Computed values

Task: estimate the HSE06-D3(BJ)//r²SCAN+rVV10 with a CCSD(T) cluster correction result for the etch step (*Si)2CCl2 + HCl(g) → (*Si)CHCl2 + *SiCl (HCl breaking the C-Si back bond; once the site has reacted with 1 Cl2; C in place of the reacting Si atom) on Cl-Si(100) surface (2×1, 1 Cl on each dimer atom) (simulation box with 1.18 nm² in-plane area) (remark: not checked against measurements; includes the strain of a crowded layer).
Answer: energy change on adsorption of the intact reactant (negative if bound) -0.15 eV and ΔE_rxn from isolated reactants to product -0.58 eV

Task: estimate the HSE06-D3(BJ)//r²SCAN+rVV10 with a CCSD(T) cluster correction result for the etch step (*O)3Si(OH) + H2O(g) → (*O)2Si(OH)2 + *OH (H2O breaking the Si-O back bond, with a neighbouring group of the surface as the proton's relay) on amorphous SiO₂ with a surface OH concentration of 4.1 × 10¹⁴ cm⁻² (Si site, reactant r(Si-O) = 1.59, 1.62, 1.64, 1.65 Å, rupture of the 1.65 Å bond, A_cell = 1.45 nm²) (remark: not checked against measurements; one patch of a glass that a learned potential made; one site of one small amorphous model; the surface is metastable, as it has a lower form).
Answer: energy change on adsorption of the intact reactant (negative if bound) -0.63 eV and ΔE_rxn from isolated reactants to product -0.65 eV